Computed values

C2H6Se6 (P21/c), -1.5% uniaxial strain along [010], other dimensions held / HSE06+D3 / electron effective mass m* 1.66 mₑ
ordered Hg0.5Cd0.5S0.75Se0.25 (Pmm2) / SCAN / electron effective mass m* 0.04 mₑ
α-elemental boron (R-3m), under biaxial strain of +2.4% in the (11-20) plane / GLLB-SC / electron effective mass m* 0.55 mₑ [measured: unstrained B (β-rhombohedral, R-3m): electron mass = 4.5 m_e]
C6H14P4O4Te2 (P-1), under biaxial strain of +2.4% in the (001) plane / rVV10 / electron effective mass m* 0.98 mₑ
C6H7FO3 (P1), at 1 GPa / HSE06+D3 / electron effective mass m* 2.24 mₑ
C4H12F4O2Se2Sn2 (P-1) / r2SCAN+D3(BJ) (remark: doubtful) / electron effective mass m* 1.59 mₑ
Pb6SSe4Te (P3m1) / DFT (r2SCAN) (remark: doubtful) / electron effective mass m* 0.17 mₑ
YSeF (yttrium selenide fluoride) (P63/mmc), at the lattice parameters of YSF / DFT (r2SCAN) / electron effective mass m* 0.57 mₑ
ordered InTe0.25S0.75 (P21) / DFT (r2SCAN) / electron effective mass m* 0.44 mₑ
triclinic tetrathiafulvalene (C6H4S4), at 4.5 GPa / MVS (remark: doubtful) / electron effective mass m* 1.92 mₑ
CCl3F3Si (C2/m) / r2SCAN+D3(BJ) / electron effective mass m* 2.11 mₑ
C4Si (R3m) / DFT-PBEsol / electron effective mass m* 0.42 mₑ
Sr2Ca4SeTe5 (C2/m) / hybrid DFT (HSE06) (remark: doubtful) / electron effective mass m* 0.35 mₑ
BaCu2O2 (I41/amd), -1% uniaxial strain along [100] / DFT (r2SCAN) / electron effective mass m* 0.37 mₑ
Al6Te2Se3S (P3m1), under biaxial strain of +2% in the (0001) plane / TM / electron effective mass m* 0.47 mₑ
wurtzite CdSe (P63mc), +4.5% shear strain between [11-20] and [0001] / PBEsol+D3(BJ) / electron effective mass m* 0.07 mₑ [measured: unstrained CdSe (wurtzite, P63mc): electron mass = 0.13 m_e (300 K)]
CoSb2-type iridium dinitride, under biaxial strain of -2.25% in the (100) plane / DFT (r2SCAN) / electron effective mass m* 1.79 mₑ
ordered Ga0.5Al0.5Se0.875S0.125 (P3m1) / rVV10 / electron effective mass m* 0.17 mₑ
CaSnTi2O6 (P4mm) / DFT-PBEsol (remark: doubtful) / electron effective mass m* 0.87 mₑ
SO2Cl2 (sulfuryl dichloride) (Fdd2), at 4 GPa / r2SCAN+rVV10 / electron effective mass m* 1.49 mₑ
KLiZn3O4 (Cm), under biaxial strain of +1.5% in the (001) plane / SG4 / electron effective mass m* 0.28 mₑ
Zn3InAlS6 (R3) / DFT (r2SCAN) / electron effective mass m* 0.26 mₑ
ordered Mg0.4Cd0.6Se0.6Te0.4 (R3m), under biaxial strain of -1.5% in the (10-10) plane / DFT (r2SCAN) / electron effective mass m* 0.13 mₑ
LaInS2 (R-3m), at 1 GPa / DFT (r2SCAN) / electron effective mass m* 1.36 mₑ
B2PAs (I-42d), under uniaxial strain of +0.8% in the [001] direction / r2SCAN+rVV10 / electron effective mass m* 0.29 mₑ
α-alane (aluminum trihydride), at 10 GPa / vdW-DF-C09 / electron effective mass m* 0.35 mₑ
Be2Zn3SSe4 (I-4m2) / DFT (LDA) / electron effective mass m* 0.16 mₑ
CsCdBiBr6 (P312) / DFT (LDA) / electron effective mass m* 0.88 mₑ
KMgBiBr6 (P312), at 3 GPa / TASK / electron effective mass m* 1.01 mₑ
InBiSe2 (R3m), +1.5% uniaxial strain along [1-100] / rVV10 (remark: doubtful: the gap is so narrow that the bands may be inverted) / electron effective mass m* 0.13 mₑ
Rb2BaSn2Se4 (C2/m) / hybrid DFT (HSE06) / electron effective mass m* 0.32 mₑ
Cs2K2HgSb2 (R-3m) / DFT (r2SCAN) / electron effective mass m* 0.30 mₑ